| Compound | Symmetry | Method | Result |
|---|---|---|---|
| La2ScRhO6 | P21/c | r2SCAN meta-GGA | electron density-of-states effective mass 1.8 m₀; conduction-band effective DOS at 300 K 6.2e+19 cm⁻³; ΔE to next CB 0.00 eV; valence-band hole effective mass 3.8 m₀; hole density-of-states effective mass 8.1 m₀; effective valence band density of states (300 K) 5.8e+20 cm⁻³ |
| CuSe2O5 | P21/c | r2SCAN meta-GGA | electron density-of-states effective mass 19 m₀; conduction-band effective DOS at 300 K 2.1e+21 cm⁻³; ΔE to next CB (same spin) 0.00 eV; valence-band hole effective mass 7.5 m₀; hole density-of-states effective mass 7.8 m₀; effective valence band density of states (300 K) 5.5e+20 cm⁻³ |
| C19H11N3 | P-1 | r²SCAN+rVV10 | electron density-of-states effective mass 12 m₀; conduction-band effective DOS at 300 K 1e+21 cm⁻³; ΔE to next CB 0.00 eV; valence-band hole effective mass 4.7 m₀; hole density-of-states effective mass 6.5 m₀; effective valence band density of states (300 K) 4.2e+20 cm⁻³ |
| AcFrF4 | P4/mmm | r2SCAN meta-GGA | electron density-of-states effective mass 0.49 m₀; conduction-band effective DOS at 300 K 8.6e+18 cm⁻³; ΔE to next CB 1.72 eV; valence-band hole effective mass 2.9 m₀; hole density-of-states effective mass 6.4 m₀; effective valence band density of states (300 K) 4.1e+20 cm⁻³ |
| RhCuCa3O6 | C2/c | r2SCAN meta-GGA | electron density-of-states effective mass 6.6 m₀; conduction-band effective DOS at 300 K 4.2e+20 cm⁻³; ΔE to next CB (same spin) 0.00 eV; energy distance to the bottom of the conduction band of opposite spin 0.74 eV; valence-band hole effective mass 4.8 m₀; hole density-of-states effective mass 4.0 m₀ |
| HfK2F6 | Fm-3m | r2SCAN meta-GGA | electron density-of-states effective mass 0.57 m₀; conduction-band effective DOS at 300 K 1.1e+19 cm⁻³; ΔE to next CB 0.48 eV; valence-band hole effective mass 7.9 m₀; hole density-of-states effective mass 24 m₀; effective valence band density of states (300 K) 2.9e+21 cm⁻³ |
| BiCa2At | R-3m | r²SCAN+rVV10 | electron density-of-states effective mass 0.19 m₀; conduction-band effective DOS at 300 K 2e+18 cm⁻³; ΔE to next CB 1.35 eV; valence-band hole effective mass 1.0 m₀; hole density-of-states effective mass 1.6 m₀; effective valence band density of states (300 K) 5e+19 cm⁻³ |
| GaCu2Ba2F12 | P-1 | r2SCAN meta-GGA | electron density-of-states effective mass 14 m₀; conduction-band effective DOS at 300 K 1.4e+21 cm⁻³; ΔE to next CB (same spin) 0.72 eV; valence-band hole effective mass 14 m₀; hole density-of-states effective mass 9.6 m₀; effective valence band density of states (300 K) 7.4e+20 cm⁻³ |